Computed values

Task: estimate the PET-OMat-S+D3(BJ) (machine-learned potential) result for stibnite antimony(III) sulfide (+3% biaxial strain in the (001) plane).
Answer: strain-induced change in total energy 7.821 meV/atom and mean in-plane normal stress in the tension-positive convention 1.698 GPa

Task: estimate the BEEF-vdW result for Au1 Ge1 Te4 [No. 12] (+2.4% biaxial strain in the (010) plane) (remark: doubtful).
Answer: strain-induced change in total energy 3.753 meV/atom

Q: What does DFT-PBEsol give for Cl1 Hf1 S2 Tl1 [No. 11] (-1.5% uniaxial strain along [010])?
A: The strain-induced change in total energy is 1.555 meV/atom and the uniaxial stress (+ tensile, − compressive) is -1.306 GPa.

Q: What does PET-OMat-S (machine-learned potential) give for Al2 Au1 Nb1 [No. 123] (+1% biaxial strain in the (100) plane)?
A: The strain-induced change in total energy is 1.832 meV/atom and the mean in-plane normal stress in the tension-positive convention is 1.751 GPa.

Task: estimate the DFT-HSE06 result for Ca1 S3 Sn2 [No. 139] (+1% uniaxial strain along [100]).
Answer: strain-induced change in total energy 0.595 meV/atom and uniaxial stress (+ tensile, − compressive) 0.784 GPa

Q: What does DFT-r2SCAN give for TeO2 [C2] (-3% biaxial strain in the (100) plane)?
A: The strain-induced change in total energy is 5.407 meV/atom and the mean in-plane normal stress in the tension-positive convention is -1.797 GPa.

Task: estimate the DFT-HSE06 result for barium silicide [No. 191] (-3% biaxial strain in the (11-20) plane) (remark: doubtful).
Answer: strain-induced change in total energy 11.05 meV/atom

Q: What does DFT-r2SCAN give for γ-germanium(IV) nitride (+1.5% uniaxial strain along [111])?
A: The strain-induced change in total energy is 3.751 meV/atom and the uniaxial stress (+ tensile, − compressive) is 8.041 GPa.

Task: estimate the EAM (force field) result for Ag1 Co2 Zr2 [No. 71] (+0.75% biaxial strain in the (001) plane) (remark: doubtful: it relaxed to a cell whose proportions differ from the given one's by over 8%).
Answer: strain-induced change in total energy 0.886 meV/atom and mean in-plane normal stress in the tension-positive convention 1.076 GPa

Task: estimate the DFT-r2SCAN result for In1 Ir1 Mg1 Zr1 [No. 216] (+3% biaxial strain in the (001) plane, other dimensions held).
Answer: strain-induced change in total energy 27.42 meV/atom and mean in-plane normal stress in the tension-positive convention 7.636 GPa

Task: estimate the mBEEF result for Cu4 Sn1 [No. 87] (+1.6% biaxial strain in the (001) plane) (remark: doubtful).
Answer: strain-induced change in total energy 1.171 meV/atom

Task: estimate the DFT-r2SCAN result for Cs1 Na1 O4 Os1 [No. 82] (-1.5% biaxial strain in the (100) plane).
Answer: strain-induced change in total energy 1.060 meV/atom and mean in-plane normal stress in the tension-positive convention -0.491 GPa

Task: estimate the DFT-r2SCAN result for As1 F4 K1 [No. 5] (+0.75% biaxial strain in the (001) plane).
Answer: strain-induced change in total energy 0.184 meV/atom and mean in-plane normal stress in the tension-positive convention 0.229 GPa

Task: estimate the r2SCAN+D3(BJ) result for NaLiCdO2 [C2/m] (+2.25% biaxial strain in the (001) plane).
Answer: strain-induced change in total energy 5.047 meV/atom and mean in-plane normal stress in the tension-positive convention 2.776 GPa

Q: What does EAM (force field) give for Al3 Au4 [No. 139] (+3.6% shear strain between [110] and [001]) (remark: doubtful: it relaxed to a cell whose proportions differ from the given one's by over 8%)?
A: The strain-induced change in total energy is 2.078 meV/atom and the tangential stress is 1.056 GPa.

Q: What does DFT-PBEsol give for hexagonal close-packed aluminium (-1.6% uniaxial strain along [0001]) (remark: doubtful)?
A: The strain-induced change in total energy is 1.876 meV/atom.